Computed values

Formula; Space group; Method; Single-crystal elastic constant C45 [GPa]; Single-crystal elastic constant C46 [GPa]; Single-crystal elastic constant C56 [GPa]
C11H14OS; P-1; r²SCAN+rVV10; 0.1; -0.6; 1.1